First-principles data

Au₂ZrMg₃ in Pmc2₁ / PBEsol / compression modulus 75 GPa